Computed values

cubic Li-Mg-Pd-Sn compound LiMgPdSn [F-43m, No. 216], indium incorporated on the magnesium sublattice (In_Mg), 12.5% In by PBEsol => density of states within about 0.4 eV of the Fermi level 0.251 states/eV per atom
rhombohedral yttrium scandium selenide (YScSe₂) [R3m, No. 160], neutral yttrium monovacancy (V_Y), 28-atom cell by HSE06 => density of states within about 0.4 eV of the Fermi level 0.308 states/eV per atom
tetragonal calcium ruthenium boride (CaRuB) [P4/nmm, No. 129] by SCAN => density of states within about 0.4 eV of the Fermi level 0.534 states/eV per atom
monoclinic zirconium tantalum tungsten carbide (Zr₂TaWC₄) [P2/m, No. 10], neutral tantalum-on-tungsten antisite (Ta_W), 32-atom cell by r²SCAN => density of states within about 0.4 eV of the Fermi level 0.279 states/eV per atom
rhombohedral hafnium titanium vanadium nitride (Hf₂TiVN₄) [R-3m, No. 166] by r²SCAN => density of states within about 0.4 eV of the Fermi level 0.474 states/eV per atom
AlB2-type YB2 [P6/mmm] by MS1 => density of states within about 0.4 eV of the Fermi level 0.307 states/eV per atom
L12 TiPd₃ [Pm-3m, No. 221], gold incorporated on the titanium sublattice (Au_Ti), 1 in 8 by HSE06 (remark: doubtful) => density of states within about 0.4 eV of the Fermi level 0.177 states/eV per atom
fluorite-type PtSn₂, titanium incorporated on the tin sublattice (Ti_Sn), 1 in 16 by BEEF-vdW => density of states within about 0.4 eV of the Fermi level 0.398 states/eV per atom